Computed values

Within DFT (PBEsol), Ag2CdI4 [I-42m] (-1.2% biaxial strain in the (100) plane) is found to have an energy relative to the unstrained cell of 0.557 meV/atom and a mean in-plane stress, positive in tension of -0.209 GPa.
Within PBEsol+DMFT, monoclinic FeTlS2 [C2/m, monoclinic] (remark: not the ground state) is found to have a largest lasting moment of a d shell in the paramagnet of 0.680 μB, a largest instantaneous moment of a d shell of 1.948 μB and a mass enhancement of the quasiparticles of 1.642.
wurtz-stannite CdCu2SiSe4 (uniaxial [100] strain of -1%) was studied in DFT (r2SCAN), where its volume equals 22 Å³ per atom.
Within hybrid DFT (HSE06), rhombohedral PdRaBr6 [R-3m, rhombohedral] is found to have a calculated smallest direct gap of 1.219 eV.
Within DFT (PBEsol), rhombohedral CuAgBa2 [R3m, rhombohedral] (ε_biax = -1% in the (11-20) plane) (remark: without LO-TO splitting) is found to have a highest zone-center phonon of 156 cm⁻¹.
trigonal GeInSbSe [P3m1, trigonal] was studied in BEEF-vdW, where its shear modulus (Hill average) equals 11.39 GPa, its Young's modulus (Hill average) equals 27.47 GPa, its elastic constant C11 equals 64.98 GPa, its elastic constant C12 equals 14.99 GPa and its elastic constant C13 equals 8.73 GPa.
Within DFT (r2SCAN), SrMgCu2Ge2 [P-3m1] is found to have a phonon-limited resistivity at 300 K of 20 μΩ cm.
Within DFT (PBEsol), Cd2Zn3Se2Te3 [R3m] (remark: without LO-TO splitting) is found to have a highest zone-center phonon of 226 cm⁻¹.
Within DFT (PBEsol), orthorhombic Pt2Mo [Immm, orthorhombic] (ε_biax = -1.6% in the (100) plane) (remark: without LO-TO splitting) is found to have a highest zone-center phonon of 199 cm⁻¹.
Ca3ZnAl3In2 [P-62m] was studied in hybrid DFT (HSE06) (remark: doubtful: it includes the strain energy of another functional's geometry), where its formation energy equals -0.3 eV per atom.
tetragonal IrRuW2 [I4/mmm, tetragonal] was studied in DFT (r2SCAN), where its density of states within about 0.2 eV of the Fermi level equals 0.723 states/eV per atom, its mean Fermi velocity equals 6.161 10⁵ m/s, its Drude plasma energy (mean over directions) equals 7.808 eV, its Drude plasma energy (in the basal plane) equals 8.332 eV, its Drude plasma energy (along c) equals 6.637 eV and its resistivity times mean free path, ρλ (mean over directions) equals 5.957 10⁻¹⁶ Ω m².
monoclinic GaIn3P2Sb2 [Cm, monoclinic] was studied in DFT (PBEsol), where its shear modulus (Hill average) equals 26.95 GPa, its Young's modulus (Hill average) equals 69.45 GPa, its highest zone-centre vibration of the computed cell equals 329.2 cm⁻¹, its Poisson's ratio (Hill average) equals 0.289, its Vickers hardness (empirical estimate) equals 4.069 GPa and its longitudinal speed of sound in a polycrystal equals 4.146 km/s.
monoclinic CuAuCs4As2 [C2/m, monoclinic] was studied in DFT (r2SCAN), where its shortest distance from As to its first shell of neighbours equals 2.325 Å and its longest distance from As to its first shell of neighbours equals 2.506 Å.
Within DFT (r2SCAN), Li2HgSiS2Se2 [C2] is found to have a calculated smallest direct gap of 2.004 eV.
Within optB88-vdW, trigonal ZrPt2S3Se3 [P3m1, trigonal] (at a pressure of 2 GPa) is found to have a density of states within about 0.2 eV of the Fermi level of 0.089 states/eV per atom.
Within HISS, tetragonal RbIF [I4/mmm, tetragonal] is found to have a volume of 31 Å³ per atom.